Simulation summary

compound	space group	method	ΔH_f [eV atom⁻¹]
CdGa5	P-6m2	PET-MAD-S 1.6 (machine-learned potential)	0.14